DFT results

SnAuNiSb (space group P3m1, trigonal), substitutional cadmium impurity at the tin site, 1 in 9
functional: DFT (PBEsol)
remark: doubtful
substitution energy: 0.36 eV

SnZn2GeO6 (space group R3, rhombohedral), substitutional aluminum impurity at the zinc site (site 2 of 2), 1 in 8
functional: MACE-MPA-0 (machine-learned potential)
substitution energy: -3.50 eV

Al2Ga2As3Sb (space group P3m1, trigonal), substitutional beryllium impurity at the aluminum site (site 2 of 2), 1 in 8
functional: r2SCAN meta-GGA
substitution energy: 0.93 eV

Hf4SSe6Te (space group P3m1, trigonal), substitutional oxygen impurity at the selenium site (site 6 of 6), 1 in 24
functional: HSE06+D3(BJ)
remark: doubtful: it includes the strain energy of another functional's geometry
substitution energy: -2.23 eV

SrN6 (space group Fddd, orthorhombic), substitutional oxygen impurity at the nitrogen site (3-fold site), 1 in 36
functional: HSE06 hybrid DFT
remark: doubtful: the cell isn't fully relaxed
substitution energy: -0.64 eV

AlIn3AsSb3 (space group Amm2, orthorhombic), substitutional zinc impurity at the aluminum site, 1 in 4
functional: PET-OMat-S (machine-learned potential)
substitution energy: 0.36 eV

CuO (space group P42/mmc), Te substituting for Cu, 1 in 16
functional: r²SCAN+SOC
substitution energy: 1.14 eV

ZnGaInO4 (space group R3m, rhombohedral), substitutional mercury impurity at the indium site, 1 in 4
functional: r2SCAN meta-GGA
substitution energy: 5.05 eV

Ni2TiTe3 (space group P21/m, monoclinic), substitutional zirconium impurity at the titanium site, 1 in 4
functional: r²SCAN+rVV10+SOC
remark: doubtful: it includes the strain energy of another functional's geometry
substitution energy: -0.37 eV

PtVNb14 (space group P4/mmm, tetragonal), substitutional molybdenum impurity at the niobium site (site 1 of 5), 1 in 28
functional: DFT (PBEsol)
substitution energy: -0.21 eV

Ga7P3As3Sb (space group R3m, rhombohedral), substitutional tin impurity at the gallium site (site 5 of 7), 1 in 21
functional: r2SCAN meta-GGA
substitution energy: 1.65 eV

ZnReF6 (space group R-3), Ag substituting for Zn, 1 in 4
functional: HSE06 hybrid DFT
remark: doubtful: it includes the strain energy of another functional's geometry
substitution energy: 3.90 eV

PtLaMg (space group P4/nmm, tetragonal), substitutional iridium impurity at the platinum site, 1 in 8
functional: SCAN
remark: doubtful: it includes the strain energy of another functional's geometry
substitution energy: 0.99 eV

cinnabar-type HgSe, substitutional carbon impurity at the selenium site, 1 in 12
functional: r²SCAN+D3(BJ)-ATM
remark: doubtful: it includes the strain energy of another functional's geometry
substitution energy: 5.66 eV

SrAuP (space group P-6m2), Ba substituting for Sr (site 1 of 2), 1 in 12
functional: rev-vdW-DF2
remark: doubtful: it includes the strain energy of another functional's geometry
substitution energy: 0.15 eV

Ga2Te5 (space group I4/m, tetragonal), substitutional vanadium impurity at the gallium site, 1 in 8
functional: DFT (PBEsol)
substitution energy: 1.18 eV

La2Au4Al3Si (space group P-4m2), Pd substituting for Au (site 1 of 3), 1 in 16
functional: PET-OMat-S (machine-learned potential)
substitution energy: -0.26 eV

Rh2ThB2C (space group I4/mmm, tetragonal), substitutional sulfur impurity at the boron site, 1 in 10
functional: r2SCAN meta-GGA
substitution energy: 1.40 eV

Cr3Si-type SnMo3, substitutional lead impurity at the tin site, 1 in 8
functional: HSE06 hybrid DFT
substitution energy: 1.51 eV

HfTaSnSe6 (space group P3m1), Al substituting for Sn, 1 in 4
functional: r²SCAN+D3(BJ)
substitution energy: -0.96 eV

Sc2SbSe (space group P-6m2, hexagonal), substitutional arsenic impurity at the antimony site, 1 in 12
functional: r²SCAN+D3(BJ)-ATM
substitution energy: -0.95 eV

vysotskite (PdS) (space group P42/m), Al substituting for Pd (site 3 of 3), 1 in 16
functional: PET-OMat-S (machine-learned potential)
substitution energy: -1.05 eV

Heusler NbCo2Al (space group Fm-3m), Ir substituting for Co, 1 in 16
functional: BEEF-vdW
substitution energy: -0.39 eV

AgPd3Se6 (space group R3, rhombohedral), substitutional tellurium impurity at the selenium site (site 1 of 2), 1 in 24
functional: optB88-vdW
remark: doubtful: it includes the strain energy of another functional's geometry
substitution energy: 0.03 eV

HfNi6Ge4 (space group P-6m2, hexagonal), substitutional copper impurity at the nickel site (11-fold site), 1 in 18
functional: MACE-MPA-0 (machine-learned potential)
substitution energy: 0.71 eV

In3Ga5P8 (space group Amm2), Sn substituting for P (site 1 of 5), 1 in 16
functional: HSE06 hybrid DFT
remark: doubtful
substitution energy: 2.16 eV

FeUC2 (space group P4/nmm, tetragonal), substitutional lutetium impurity at the uranium site, 1 in 8
functional: DFT (PBEsol)
substitution energy: -0.43 eV

2H-AlCuO2, substitutional boron impurity at the copper site, 1 in 8
functional: mBEEF
remark: doubtful: it includes the strain energy of another functional's geometry
substitution energy: 2.10 eV

Au3Lu3Sb4 (space group I-43d, cubic), substitutional scandium impurity at the lutetium site, 1 in 12
functional: HSE06 hybrid DFT
remark: doubtful: it includes the strain energy of another functional's geometry
substitution energy: 0.44 eV

HgCd3S4 (space group P-4m2, tetragonal), substitutional iodine impurity at the sulfur site (next to 4 Cd), 1 in 16
functional: DFT (PBEsol)
substitution energy: 0.82 eV

Nb3S4 (space group P-3m1, trigonal), substitutional zirconium impurity at the niobium site (site 1 of 2), 1 in 12
functional: optB88-vdW
remark: doubtful: it includes the strain energy of another functional's geometry
substitution energy: -1.42 eV

NbSi3C4 (space group Pm, monoclinic), substitutional germanium impurity at the carbon site (site 1 of 8), 1 in 16
functional: HSE06 hybrid DFT
remark: doubtful: it includes the strain energy of another functional's geometry
substitution energy: 3.42 eV